DFT results

the study of a defect (r²SCAN, against HSE06's band edges, with one trapped carrier's self-interaction removed) gives the v_Ca defect in CF-type CaAl2O4 a defect formation energy (DFE) with EF at the center of the band gap, under defect-favoring growth conditions of -1.46 eV. the study of a defect (r²SCAN, against HSE06's band edges, with one trapped carrier's self-interaction removed) gives the Sn_Ge defect in α-Ge3N4 a defect formation energy (DFE) with EF at the center of the band gap, under defect-favoring growth conditions of 1.29 eV. the study of a defect (r²SCAN+rVV10, against HSE06's band edges) gives interstitial H in CO2 (R-3c) a defect formation energy (DFE) with EF at the center of the band gap, under defect-favoring growth conditions of 2.54 eV. the study of a defect (r²SCAN, against HSE06's band edges) gives the Mg_Bi defect in orthorhombic SrBi2Ta2O9 (Cmc21) a defect formation energy (DFE) with EF at the center of the band gap, under defect-favoring growth conditions of 1.36 eV. the study of a defect (r²SCAN, against HSE06's band edges) gives interstitial Ag in GeSi7O16 (P3121) a defect formation energy (DFE) with EF at the center of the band gap, under defect-favoring growth conditions of 2.27 eV and a midgap interstitial formation energy E_form relative to the elemental phase of 2.27 eV. the study of a defect (r²SCAN, against HSE06's band edges) predicts that the Zn_i defect in Bi4Si3O12 (I-43d) has a defect formation energy (DFE) with EF at the center of the band gap, under defect-favoring growth conditions of 2.11 eV and a midgap interstitial formation energy E_form relative to the elemental phase of 1.09 eV. the study of a defect (r²SCAN+rVV10, against HSE06's band edges) predicts that the In_C defect in C6O2F4 (P21/c) has a defect formation energy (DFE) with EF at the center of the band gap, under defect-favoring growth conditions of 3.55 eV. the study of a defect (r²SCAN, against HSE06's band edges) predicts that Fe on Al's site in Bi3Al5O12 (Ia-3d) has a defect formation energy (DFE) with EF at the center of the band gap, under defect-favoring growth conditions of 0.07 eV and a mid-gap defect formation energy minimised over sites and allowed chemical potentials of 0.07 eV.